According to PBEsol, InGaNSb (space group P3m1) has a mass density of 6.652 g/cm³, a mean nearest-neighbour distance of 2.337 Å, a lattice constant a of 3.369 Å, a length of lattice vector c of 16.26 Å and a mean distance between the nitrogen site and the 4 closest atoms of 2.073 Å.